Simulation summary

Pt7Ir [Cmmm], In(Ir), 1 in 4 / r2SCAN (remark: doubtful: it includes the strain energy of another functional's geometry) / substitution energy E_sub: -1.86 eV
potarite (HgPd) [P4/mmm], In(Hg), 1 in 16 / MACE-MPA-0 (machine-learned potential) / substitution energy E_sub: -0.76 eV
Cd4SSe3 [P3m1], Te(Se) (site 2 of 3), 1 in 12 / MACE-MPA-0 (machine-learned potential) / substitution energy E_sub: 0.46 eV
Ge3Si3C2 [R3m], Sb substituting for Si (next to 3 C and 1 Si), 1 in 12 / PW91 (remark: doubtful: it includes the strain energy of another functional's geometry) / substitution energy E_sub: 1.07 eV
In2PO5 [P-1], As(O) (site 1 of 5), 1 in 20 / r2SCAN (remark: doubtful: it includes the strain energy of another functional's geometry) / substitution energy E_sub: 6.66 eV
Au3AgCs4O4 [Fmm2], Co(Au) (site 1 of 2), 1 in 9 / r2SCAN+rVV10 (remark: doubtful: it includes the strain energy of another functional's geometry) / substitution energy E_sub: -0.12 eV
ScAlO3 [R3c], Si substituting for Al, 1 in 8 / PBE / substitution energy E_sub: 3.63 eV
FeCo3 [P4/mmm], Pt substituting for Co (next to 12 Co), 1 in 24 / r2SCAN / substitution energy E_sub: 0.08 eV
SnSi4C5 [R3m], Ga(Sn), 1 in 4 / PET-OMat-S+D3(BJ) (machine-learned potential) / substitution energy E_sub: -1.07 eV
Pb2CSe2 [I-4m2], N(C), 1 in 5 / PBE+D3(BJ) / substitution energy E_sub: -1.27 eV
3R-GaSe, P(Se) (site 2 of 2), 1 in 14 / PBE+D3(BJ) / substitution energy E_sub: 1.35 eV
Mo3WTaP5 [P3m1], B(P) (site 4 of 5), 1 in 20 / LAK (remark: doubtful: it includes the strain energy of another functional's geometry) / substitution energy E_sub: 1.07 eV